[MEAM (force field)] trigonal Fe-Co-Ni compound FeCoNi in P3m1, +3% axial strain along [0001] at fixed cross-section: energy relative to the unstrained cell = 9.880 meV/atom, uniaxial stress, positive in tension = 9.018 GPa
[PBEsol] RbCl in Pm-3m, +3.6% uniaxial strain along [110], other dimensions held: energy relative to the unstrained cell = 3.360 meV/atom, uniaxial stress, positive in tension = 1.065 GPa
[PBEsol] AlTaO4 in C2/c, +2.25% biaxial strain in the (001) plane: energy relative to the unstrained cell = 3.844 meV/atom, mean in-plane stress, positive in tension = 2.325 GPa
[LDA] monoclinic HfZrTiSiO8 in P2, biaxially strained by -2% in the (100) plane: energy relative to the unstrained cell = 6.486 meV/atom, mean in-plane stress, positive in tension = -4.499 GPa
[PET-MAD-S 1.6 (machine-learned potential)] monoclinic hafnium titanium niobium nitride (Hf2Ti3NbN6) in C2/m, biaxially strained by -2% in the (001) plane: energy relative to the unstrained cell = 14.57 meV/atom, mean in-plane stress, positive in tension = -11.57 GPa
[PET-OMat-S (machine-learned potential)] orthorhombic Ti-Ga-Al compound Ti2GaAl in Cmmm, +1.5% [010] uniaxial strain: energy relative to the unstrained cell = 1.319 meV/atom, uniaxial stress, positive in tension = 1.790 GPa
[LDA] monoclinic Ag-In compound AgIn in C2/m, biaxially strained by -1.5% in the (001) plane (remark: doubtful): energy relative to the unstrained cell = 2.835 meV/atom
[PBEsol] wurtzite aluminum arsenide in P63mc, biaxially strained by -2% in the (10-10) plane: energy relative to the unstrained cell = 8.476 meV/atom, mean in-plane stress, positive in tension = -2.983 GPa
[SevenNet-l3i5 (machine-learned potential)] orthorhombic hafnium titanium silicide (HfTi3Si4) in Pmmm, +4.5% (001) biaxial strain, out-of-plane dimension fixed: energy relative to the unstrained cell = 41.35 meV/atom, mean in-plane stress, positive in tension = 8.850 GPa
[SevenNet-0 (machine-learned potential)] vacancy-ordered double perovskite cesium hexaiodoplatinate, biaxially strained by +1.6% in the (111) plane: energy relative to the unstrained cell = 0.799 meV/atom, mean in-plane stress, positive in tension = 0.184 GPa
[PBE] orthorhombic BTO, biaxially strained by -1.6% in the (001) plane: energy relative to the unstrained cell = 6.882 meV/atom, mean in-plane stress, positive in tension = -5.175 GPa
[PET-OMat-S (machine-learned potential)] monoclinic europium gallium oxide (EuGaO3) in C2/m, -0.8% [100] uniaxial strain: energy relative to the unstrained cell = 0.311 meV/atom, uniaxial stress, positive in tension = -0.872 GPa
[PET-MAD-S 1.6 (machine-learned potential)] tetragonal magnesium zinc telluride (MgZnTe2) in P-4m2, biaxially strained by +2% in the (001) plane: energy relative to the unstrained cell = 3.531 meV/atom, mean in-plane stress, positive in tension = 0.873 GPa
[GFN1-xTB (tight binding)] Ge11Si in Cm, +1% biaxial strain in the (010) plane: energy relative to the unstrained cell = 1.930 meV/atom, mean in-plane stress, positive in tension = 1.259 GPa
[SevenNet-l3i5 (machine-learned potential)] monoclinic zirconium titanate (ZrTiO4) in Pc, +5.4% shear deformation between [001] and [010]: energy relative to the unstrained cell = 6.671 meV/atom, shear stress = 3.469 GPa
[rigid-ion Morse (force field)] monoclinic zirconium dioxide, +2% axial strain along [001] at fixed cross-section: energy relative to the unstrained cell = 3.494 meV/atom, uniaxial stress, positive in tension = 4.788 GPa
[PET-MAD-S 1.6 (machine-learned potential)] HfZrTiN3 in P3m1, +2% uniaxial strain along [0001], other dimensions held: energy relative to the unstrained cell = 5.116 meV/atom, uniaxial stress, positive in tension = 7.206 GPa
[PET-OMAD-S (machine-learned potential)] Nb2Cr2CN in P4mm, -1.5% biaxial strain in the (001) plane: energy relative to the unstrained cell = 9.632 meV/atom, mean in-plane stress, positive in tension = -9.665 GPa
[PBEsol] trigonal Ag-Cu compound AgCu in P3m1, biaxially strained by -2.25% in the (11-20) plane (remark: doubtful): energy relative to the unstrained cell = 7.548 meV/atom
[PET-OMat-S (machine-learned potential)] tetragonal hafnium niobium oxide (Hf3NbO8) in P-4m2, biaxially strained by -2% in the (001) plane: energy relative to the unstrained cell = 15.71 meV/atom, mean in-plane stress, positive in tension = -11.55 GPa
[PBE] monoclinic lithium hafnate (Li2HfO3) in C2/m, biaxially strained by +3% in the (001) plane: energy relative to the unstrained cell = 18.09 meV/atom, mean in-plane stress, positive in tension = 8.226 GPa
[PBE+D3(BJ)] TiZrS4 in P-3m1, +1.2% biaxial strain in the (0001) plane: energy relative to the unstrained cell = 2.327 meV/atom, mean in-plane stress, positive in tension = 1.908 GPa
[PBE] hexagonal magnesium sulphide (MgS) in P63mc, -1% [1-100] uniaxial strain: energy relative to the unstrained cell = 0.398 meV/atom, uniaxial stress, positive in tension = -0.551 GPa
[PET-MAD-S 1.6 (machine-learned potential)] monoclinic TiSn2Si3O12 in P2, biaxially strained by +2% in the (100) plane: energy relative to the unstrained cell = 1.909 meV/atom, mean in-plane stress, positive in tension = 1.011 GPa
[PBE] tetragonal Ga2PSb in P-4m2, biaxially strained by -2.4% in the (001) plane: energy relative to the unstrained cell = 9.885 meV/atom, mean in-plane stress, positive in tension = -2.613 GPa
[PBEsol] rhombohedral scandium bismuth aluminum oxide (ScBi2AlO6) in R3, biaxially strained by +1% in the (0001) plane: energy relative to the unstrained cell = 2.362 meV/atom, mean in-plane stress, positive in tension = 3.309 GPa
[PBEsol] rhombohedral Al2PAs in R3m, +2.4% (0001) biaxial strain, out-of-plane dimension fixed: energy relative to the unstrained cell = 14.21 meV/atom, mean in-plane stress, positive in tension = 4.223 GPa
[PET-OMat-S (machine-learned potential)] monoclinic GeSi2N4 in Pm, biaxially strained by -1% in the (001) plane: energy relative to the unstrained cell = 2.919 meV/atom, mean in-plane stress, positive in tension = -4.221 GPa
[MACE-MPA-0+D3(BJ) (machine-learned potential)] α-LiFeO2-type lithium indium oxide, +3% (001) biaxial strain, out-of-plane dimension fixed: energy relative to the unstrained cell = 17.47 meV/atom, mean in-plane stress, positive in tension = 7.740 GPa
[PBEsol] tetragonal Zr2GeSiO8 in P-4m2, +3% (100) biaxial strain, out-of-plane dimension fixed: energy relative to the unstrained cell = 27.34 meV/atom, mean in-plane stress, positive in tension = 5.868 GPa
[PET-OMAD-S+D3(BJ) (machine-learned potential)] trigonal GaAlNP in P3m1, biaxially strained by +1% in the (0001) plane: energy relative to the unstrained cell = 1.943 meV/atom, mean in-plane stress, positive in tension = 2.116 GPa
[PET-OMat-S (machine-learned potential)] ζ′-Au5Sn, -4.5% [1-100] uniaxial strain: energy relative to the unstrained cell = 5.062 meV/atom, uniaxial stress, positive in tension = -2.459 GPa